Computed values

- (0001)-oriented BaPb<sub>3</sub> surface in R-3m, film thickness 5.7 Å: optB88-vdW (remark: doubtful: it includes the strain energy of another functional's geometry) γ<sub>surf</sub> 0.4 J m-2
- K<sub>4</sub>Zr<sub>5</sub>O<sub>12</sub> in P-3m1, Cs<sub>K</sub> (site 2 of 2), 1 out of 8: HSE substitutional energy 0.8 eV